COOH adsorbed on the Ir(211) surface with 1.6 preadsorbed acetylacetonate ligands per nm², 1.82 nm² cell, acac: acetylacetonate by rev-vdW-DF2 (remark: the layer has a lower arrangement that the search missed; the search may have missed a lower arrangement of the layer) → smallest bond length between O of the adsorbate and Ir of the surface 2.15 Å, smallest bond length between C of the adsorbate and Ir of the surface 1.98 Å, longest O-C bond length in the adsorbate 1.34 Å, internal O-H bond length of the adsorbate 0.98 Å
Si(100)-(2×1):H,OH (one of each per dimer, OH at the same end of every dimer in a row), those unreacted O-H bonds that were held in place (2 per cell) around the step O-H* + O-HfCl3* → (O)2HfCl2* + HCl (earlier: HfCl4 binds at O-H and loses Cl as HCl), cell area 1.2 nm² by finite-field PBEsol (remark: not checked against measurements; the product may have lower forms; each bond is taken as a local mode) → post-reaction IR intensity summed over their stretching modes, with the field perpendicular to the surface 29 km/mol
β-Si₃N₄(0001) surface terminated with 6.0 NH₂ and 6.0 NH per nm², band of the free N-H stretch of hydrogen-bonded NH2 bonded to Si (one mode per cell) at the reacting site before the step N-HfCl(NH2)2* + NH3 → N-Hf(NH2)3* + HCl (earlier: HfCl4 binds at N-H and loses Cl as HCl, then NH3 replaces the grafted group's Cl with NH2, releasing HCl (twice)), cell area 1.5 nm² by rev-vdW-DF2 → mean bond length ⟨r⟩ of the stretching bonds 1.022 Å
non-crystalline In-Ga oxide of metal composition In:Ga = 1:2, O atom (bonded to 3 Ga; to 1 In and 2 Ga without the defect; 3.17 Å from the defect) at an O vacancy (charge 0; the missing O was bonded to 3 Ga; nearest metals Ga at 1.4 Å, Ga at 1.6 Å, Ga at 2.3 Å, In at 3.2 Å and In at 3.7 Å) by DFT-r2SCAN (remark: such values missed their lab check; a learned potential made the glass; includes a lasting rearrangement of the glass) → oxygen-17 quadrupolar coupling C_Q 4.57 MHz, quadrupolar asymmetry parameter η_Q 0.22
monoclinic ZrO2 (P21/c), Sc on Zr's site next to Y on Zr's site, charge -1, spin 1/2, about C1 symmetry, nucleus: Y with 7 O at 2.16 to 2.36 Å, part of the defect, 2.36 Å from the atom with the most spin by DFT-HSE06 (remark: this charge is never the stable one; the isotropic part lacks core polarization) → ⁸⁹Y Fermi contact coupling a_iso 3.61 MHz, A_dip(⁸⁹Y) (A∥ = A_iso + 2A_dip) 0.14 MHz
amorphous In-Ga-Zn oxide (In:Ga:Zn = 3:1:1), H atom (neighbours In at 1.73 Å (which has 4 O); nearest O at 2.47 and 2.71 Å) at an O vacancy holding one H (charge -1; as H on metal; the missing O was bonded to 2 In and 1 Ga; nearest metals In at 2.0 Å, Ga at 2.2 Å, In at 2.3 Å, In at 3.4 Å and Ga at 3.6 Å) by LAK on r2SCAN geometries (remark: such values missed their lab check, which had only other elements; a learned potential made the glass; metals trap two of the electrons, and in HSE06 such forms are almost never as stable as charge +1) → ²H quadrupolar coupling constant (C_Q) 0.059 MHz, quadrupolar asymmetry parameter η_Q 0.10
α-quartz GeO₂ (No. 152), F_O–Y_Ge pair, charge -1, spin 1/2, about C1 symmetry, nucleus: F with 1 Y at 2.16 Å and 1 Ge at 2.17 Å, part of the defect, 2.17 Å from the atom with the most spin by DFT-HSE06 (remark: this charge is never the stable one; in a test radical the isotropic part was over 25% off the all-electron value) → isotropic ¹⁹F hyperfine coupling constant 596 MHz, axial component b of the fluorine-19 hyperfine interaction (A∥ = a_iso + 2b) 214 MHz
monoclinic HfO₂ (No. 14), Si_Hf–Nᵢ pair, charge +2, spin 1/2, about C1 symmetry, nucleus: O with 1 N at 1.32 Å and 3 Hf at 2.26 to 2.74 Å, 1.32 Å from the atom with the most spin by DFT-HSE06 → integrated p spin density inside the atomic PAW sphere 0.089 electrons
non-crystalline In–Ga–Zn oxide with [In]:[Ga]:[Zn] = 2:1:3, In atom (bonded to 6 O; 3.91 Å from the defect) at interstitial H (charge -1; as H on metal; nearest metals Zn at 1.6 Å, In at 1.9 Å, In at 3.1 Å, In at 3.3 Å and Zn at 3.5 Å) by HSE06 on r2SCAN geometries (remark: such values missed their lab check, which had only other elements; a learned potential made the glass; usually not the lowest form at this charge; the sign means little, as η is near 1) → ¹¹⁵In quadrupolar coupling constant C_Q -200 MHz
non-crystalline Ga-Zn oxide of metal composition Ga:Zn = 1:5, O atom (bonded to 1 Ga and 2 Zn; 3.36 Å from the defect) at an O vacancy (charge 0; the missing O was bonded to 4 Zn; nearest metals Zn at 1.5 Å, Zn at 1.8 Å, Zn at 1.9 Å, Zn at 2.5 Å and Zn at 3.3 Å) by HSE06 on r2SCAN geometries (remark: such values missed their lab check; a learned potential made the glass) → oxygen-17 quadrupolar coupling C_Q 6.14 MHz
interstitial N₂ molecule in 1:1:2 amorphous In-Ga-Zn oxide (ratio In:Ga:Zn) by HSE06 (relaxed in HSE06) (remark: a learned potential made the glass; not checked against measurements; a lower hop is often missed; one hop doesn't show how mobile it is) → standard deviation across sites adjoining voids of the lowest barrier height ΔE‡ for one-step relocation of N₂ (net charge 0) 0.63 eV
reactant complex of the gas-phase oxidative addition Ru(C2H5)Cp(CO) + HF → RuH(C2H5)CpF(CO), spin singlet by PBE0-D3(BJ)//ωB97X-D3(BJ) (remark: not checked against measurements) → relative enthalpy at 298 K (vs. separated reactants) -35.0 kJ mol⁻¹